Computed values

Task: estimate the DFT-r2SCAN result for m-phase Hf0.5Zr0.5O2 (P21/c) with a tin content of 18.8% of all cations (stress-free, one quasi-random Hf13Zr13Sn6O64 cell) (remark: not checked against measurements).
Answer: shortest edge of the pseudocubic cell 5.142 Å, middle edge of the pseudocubic cell 5.143 Å and longest edge of the pseudocubic cell 5.374 Å

Q: What does PBEsol ΔSCF on r2SCAN+rVV10 geometries give for a C atom (bonded to 3 H and Al; C-Al 1.97 Å) of intact adsorbed AlMe3 on a-InGaZnO4 (6.9 OH/nm²) (coverage 0.86 per nm²) (remark: its lab check passed, but had no case like this; one small patch, and a learned potential made the glass; the surface is metastable, as it has a lower form; at best metastable, as a reacted form is lower)?
A: The core-level C 1s binding energy (from the vacuum level of the adsorbate-free surface, calibrated to one measured line) is 287.74 eV.

Task: estimate the r2SCAN-D4//ωB97X-D3(BJ) result for the gas-phase ion-pair formation e⁻ + InClI2 → InI2⁺ + Cl⁻ + e⁻ (remark: not checked against measurements).
Answer: thermochemical threshold energy at 0 K 7.47 eV

Q: What does r2SCAN+rVV10 give for one Ne atom in organosilicate glass (SiCOH) with CH3/Si = 2/3 (Si27C18O45H54 model) (at one cell's lowest site, centred 2.84 Å from the nearest atom of the undisturbed glass, closest contact Ne to H 2.85 Å) (remark: not checked against measurements; the glass is a bond-switching model)?
A: The solution energy (from the free gas, negative if bound) is -0.15 eV and the zero-point correction to the solution energy is 0.01 eV.